Simulation summary

gaseous AgF2⁻, singlet, anion of: silver difluoride
functional: ωB97X-D3(BJ)
Ag-F distance (center to ligand): 2.043 Å
F-Ag-F angle: 180 degrees